| crystal | space group | system | lab value | functional | remark | result |
|---|---|---|---|---|---|---|
| TlIn3S4 | I-42m | - | - | r²SCAN | - | energy of formation -0.41 eV per atom |
| ScGa2AlO6 | R3 | neutral V_Al center, supercell size: 40 atoms | - | PBE | - | net spin moment of the cell 3 μB; largest spin moment on one atom 0.271 μB |
| CsRbSiBrI5 | Imm2 | - | - | PET-OMat-S+D3(BJ) (machine-learned potential) | - | volume 39.0 Å³ per atom |
| MnBi2Se2Te2 | R-3m | sheet, 1 layer | - | LDA | - | largest spin moment on one atom 4.359 μB |
| ordered MgSn0.5Si0.5N2 | I-4 | - | - | PBEsol | - | lowest optical phonon at the zone centre (negative if imaginary) 225.7 cm⁻¹; mean electronic relative permittivity 5.223 |
| CaMg2Bi2 | P-3m1 | - | - | WC | - | calculated smallest direct gap 0.389 eV |
| LaZnSbO | P4/nmm | S substituting for O, 1 in 8 | - | PBE | - | lattice constant a 4.306 Å; lattice constant c 9.652 Å; mean distance from the doped site to its 4 nearest neighbours 2.682 Å; change in volume per atom 2.906 % |
| CsSbO2 | C2/c | - | - | HSE06@PBE | - | calculated band gap 3.44 eV |
| ordered In0.25Ga0.5Al0.25Sb | Cm | - | - | HSE06@PBE | - | calculated band gap 0.72 eV |
| W2MoGe2Si4(010) surface | C2/m | 9.1 Å slab | - | PBEsol | - | surface energy 2.29 J/m² |
| ordered Hf0.5Zr0.5N | P4/mmm | ε_biaxial = +1%, strain plane (001) | - | PBE | - | density of states within about 0.4 eV of the Fermi level 0.308 states/eV per atom |
| NbV3O8 | P2/m | - | - | PBE | - | net moment 0.33 μB per atom |
| TaSi2 | I4/mmm | (001) surface, 16.3 Å film | - | PBE | - | density of states within about 0.2 eV of the Fermi level 0.299 states/eV per atom |
| L12 TiPd3 | Pm-3m | neutral O_i center, supercell size: 32 atoms | - | PBEsol | - | largest shift of a host atom 0.243 Å |
| Hf3Si3N8 | P-6 | - | - | SevenNet-l3i5 (machine-learned potential) | - | volume 13.8 Å³ per atom |
| PtNiSi2 | Pm | - | - | PBEsol | - | density of states within about 0.4 eV of the Fermi level 0.296 states/eV per atom |
| CuAl3 | P4/mmm | - | - | LDA | - | density of states within about 0.4 eV of the Fermi level 0.335 states/eV per atom |
| matlockite-type BaFCl | P4/nmm | O_F center, 12.5% O substitution | - | HSE06@PBE | - | calculated widest gap near the Fermi level 3.731 eV; calculated gap between filled and empty levels 2.850 eV; net spin moment of the cell 1 μB; largest spin moment on one atom 0.468 μB |
| TiMoN2 | P-3m1 | neutral B_i center, relative to the pure elements, supercell of 36 atoms | - | PBEsol | - | defect formation energy 2.19 eV |
| γ-brass Au5Cd8 | - | neutral V_Au center (12-fold site), supercell size: 26 atoms | - | r²SCAN+D3(BJ) | doubtful | density of states within about 0.4 eV of the Fermi level 0.277 states/eV per atom |
| Hf2ZrSSe5 | Cm | - | - | LDA | doubtful: it includes the strain energy of another functional's geometry | energy of formation -1.39 eV per atom |
| B1 yttrium(III) nitride(001) surface | - | 7.3 Å slab | bulk YN (Fm-3m): band gap 1.5 eV | SCAN | - | calculated band gap 0.70 eV |
| AlCu2GaO4 | P-3m1 | Hg substituting for Ga, 1 in 4 | - | r²SCAN | - | net spin moment of the cell 1 μB; largest spin moment on one atom 0.106 μB |
| Mn2CoNi(110) surface | P4/mmm | 6.1 Å slab | - | PBEsol | - | surface energy 2.45 J/m² |
| ordered In0.5Ga0.5P0.25Sb0.75 | C2 | - | - | PET-MAD-S 1.6+D3(BJ) (machine-learned potential) | - | shear modulus (Hill average) 27.98 GPa; Young's modulus (Hill average) 71.19 GPa; highest zone-centre vibration of the computed cell 331.1 cm⁻¹; Poisson's ratio (Hill average) 0.272; Vickers hardness (empirical estimate) 4.225 GPa; longitudinal speed of sound in a polycrystal 4.024 km/s |
| gallium(III) antimonide | P3m1 | Zn_Ga center, 1 out of 18 | - | PBE+D3 | doubtful: it includes the strain energy of another functional's geometry | substitution energy 0.29 eV |
| ordered Si0.5Ge0.5C | P-4m2 | - | - | HSE06 | - | calculated widest gap near the Fermi level 2.292 eV; calculated gap between filled and empty levels 2.292 eV |
| half-Heusler NbCoSb | - | Ga_Sb center, 1 out of 8 | - | PBEsol | - | lattice constant a 5.869 Å; mean distance from the doped site to its 4 nearest neighbours 2.510 Å; change in volume per atom -1.513 % |
| ordered PbHf0.5Ti0.5O3 | Pmm2 | Cl_O center (next to 1 Hf and 1 Ti), 16.7% Cl substitution | - | HSE06 | doubtful | net spin moment of the cell 1 μB; largest spin moment on one atom 0.866 μB |
| Nb2CN | Amm2 | - | - | r²SCAN+rVV10 | - | density of states within about 0.4 eV of the Fermi level 0.484 states/eV per atom |
| NbWSe2Te2 | P-6m2 | Ta substituting for W, 25% Ta | - | r²SCAN+rVV10 | doubtful | density of states within about 0.4 eV of the Fermi level 0.515 states/eV per atom |
| AuAg9In2 | P4/mmm | - | - | SevenNet-l3i5 (machine-learned potential) | - | shear modulus (Hill average) 11.57 GPa; Young's modulus (Hill average) 33.19 GPa; elastic constant C11 99.27 GPa; elastic constant C12 76.03 GPa; elastic constant C13 77.89 GPa; elastic constant C33 99.68 GPa |